{"compound": "ordered Zr0.5Ti1.5VN3", "space_group": "Pmm2", "method": "GFN1-xTB (tight binding)", "remark": "without LO-TO splitting", "highest-frequency Γ mode without LO–TO splitting [cm⁻¹]": 636}
{"compound": "ZrNBr", "system": "sheet, +2% biaxial strain in its plane", "method": "PBEsol", "ionisation energy [eV]": 6.47}